Computed values

Crystal & Symmetry & System & Functional & Remark & Surface energy σ [J/m²] \\
\hline
(11$\bar{2}$0) Mg$_4$Pd$_2$GaAl surface & P$\bar{6}$m2, No. 187 & film thickness 10.9 Å & LDA & doubtful: it includes the strain energy of another functional's geometry & 1.29 \\
Ca3Ga2O6 & I4/mmm & (101) surface, 7.4 Å film & PET-OMAD-S (machine-learned potential) & - & 0.79 \\
(100) TiV$_2$WN$_2$ surface & Imm2, No. 44 & film thickness 3.9 Å & HSE06 & doubtful: it includes the strain energy of another functional's geometry & 1.80 \\
(110) Ni$_2$AgSi surface & P4/mmm, No. 123 & film thickness 5.8 Å & SevenNet-l3i5 (machine-learned potential) & - & 1.11 \\
(11$\bar{2}$0) In$_4$PAsSb$_2$ surface & P3m1, No. 156 & film thickness 11.0 Å & optB88-vdW & doubtful: it includes the strain energy of another functional's geometry & 0.42 \\
MoNi4 & I4/m & (101) surface, 6.0 Å film & PET-OMat-S (machine-learned potential) & - & 2.79 \\
U2CrN3 & Immm & (010) surface, 3.7 Å film & r2SCAN & doubtful: it includes the strain energy of another functional's geometry & 1.75 \\
CaPd2Zn2 & I4/mmm & (100) surface, 6.1 Å film & r2SCAN+D3(BJ)-ATM & doubtful: it includes the strain energy of another functional's geometry & 1.27 \\
(100) InAl$_2$N$_3$ surface & Imm2, No. 44 & film thickness 9.6 Å & PET-OMat-S (machine-learned potential) & - & 1.79 \\
(010) La$_2$PtSn$_2$ surface & C2/m, No. 12 & film thickness 7.0 Å & r2SCAN & - & 1.16 \\
Pb2FeTaO6 & I4/m & (100) surface, 8.4 Å film & PET-OMat-S (machine-learned potential) & not the ground state & 0.88 \\
(110) ScTiNi$_2$ surface & P4/mmm, No. 123 & film thickness 4.3 Å & PBEsol & - & 1.54 \\
(100) layered perovskite NaLaTiO$_4$ surface & - & film thickness 7.5 Å & PBEsol & - & 0.87 \\
(001) CaLaSe$_2$ surface & I4$_1$/amd, No. 141 & film thickness 11.9 Å & HSE06 & doubtful: it includes the strain energy of another functional's geometry & 0.44 \\
(11$\bar{2}$0) Y$_2$CuAl$_3$ surface & P3m1, No. 156 & film thickness 4.4 Å & HSE06 & doubtful: it includes the strain energy of another functional's geometry & 1.40 \\
MnRhP & Pnma & (001) surface, 7.0 Å film & HSE06 & doubtful: it includes the strain energy of another functional's geometry & 1.43 \\
LaPbSbO6 & P312 & (11-20) surface, 8.2 Å film & PBEsol & - & 1.10 \\
(101) SrCu$_4$Sn$_2$ surface & I4/mcm, No. 140 & film thickness 11.2 Å & PBEsol & - & 1.03 \\
(001) LiRuO$_3$ surface & Pnma, No. 62 & film thickness 5.0 Å & PBEsol & - & 1.25 \\
ScAgTe2 & R3m & (11-20) surface, 6.3 Å film & r2SCAN & - & 0.42 \\
(110) BaIrP surface & Cmce, No. 64 & film thickness 9.1 Å & PBEsol & - & 0.95 \\
(010) RbLiCdS$_2$ surface & C2/m, No. 12 & film thickness 4.2 Å & HSE06 & - & 0.35 \\
(11$\bar{2}$0) CoCu$_2$Al surface & R3m, No. 160 & film thickness 5.2 Å & EAM (force field) & - & 1.65 \\
(010) LiCaGaN$_2$ surface & P2$_1$/c, No. 14 & film thickness 10.3 Å & PBEsol+D3 & doubtful: it includes the strain energy of another functional's geometry & 1.85 \\
(11$\bar{2}$0) RhPt$_3$ surface & R$\bar{3}$m, No. 166 & film thickness 5.5 Å & HSE06 & doubtful: it includes the strain energy of another functional's geometry & 2.19 \\
(110) Sc$_4$FeAl$_3$ surface & P4/mmm, No. 123 & film thickness 4.5 Å & PBEsol & - & 1.45 \\
(11$\bar{2}$0) IrCo$_2$Pt surface & R$\bar{3}$m, No. 166 & film thickness 6.6 Å & SevenNet-0 (machine-learned potential) & - & 2.47 \\
(110) Sc$_2$HfIn$_3$ surface & P4/mmm, No. 123 & film thickness 8.9 Å & MACE-MPA-0 (machine-learned potential) & - & 1.07 \\
(100) Ag$_3$Te surface & I4/mmm, No. 139 & film thickness 4.3 Å & PET-OMAD-S (machine-learned potential) & - & 0.71 \\
(100) BaBiS$_2$F surface & P4/nmm, No. 129 & film thickness 10.5 Å & r2SCAN & - & 0.56 \\
(001) IrB surface & Pnma, No. 62 & film thickness 8.1 Å & LDA & doubtful: it includes the strain energy of another functional's geometry & 2.99 \\
(010) CuCd$_2$InSe$_4$ surface & Cm, No. 8 & film thickness 10.5 Å & vdW-DF2 & doubtful: it includes the strain energy of another functional's geometry & 0.33 \\